First-principles data

In2ZnSr2 (C2/m), neutral missing zinc atom, 30-atom cell, from the pure elements by DFT-PBEsol → formation energy 1.09 eV
In2SeS (P-3m1), neutral missing indium atom (next to 1 In and 3 Se), 32-atom cell, from the pure elements by rev-vdW-DF2 (remark: doubtful: the cell isn't fully relaxed) → formation energy 2.69 eV